First-principles data

Ge3Si11 (R3m), -1% uniaxial strain along [0001]
functional: DFT-LDA
calculated minimum direct band gap: 0.884 eV

Hf3ZrSe7Te, nanosheet, ε_biax = +1.2% in plane
functional: DFT (PBEsol)
mean nearest-neighbour (NN) spacing: 2.676 Å
thickness between the outermost atoms: 3.440 Å
shortest Hf nearest-neighbour distance: 2.646 Å
longest Hf–neighbour distance in the first coordination sphere: 2.894 Å

In4P2AsSb (R3m)
functional: PBEsol+D3
cell volume per atom: 28.1 A^3/atom

Al4HfZrC5 (R3m, rhombohedral)
functional: PET-OMat-S (machine-learned potential)
formation energy per atom: -0.44 eV atom⁻¹